{"compound": "diffusion of the pair of substitutional Ag and a vacancy on Si sites along the (211) twin boundary in C11b WSi2", "method": "RPBE", "remark": "not checked against measurements; may be too low, as the bulk's cell is small", "defect segregation energy with respect to bulk WSi2 (negative = bound) [eV]": -2.44}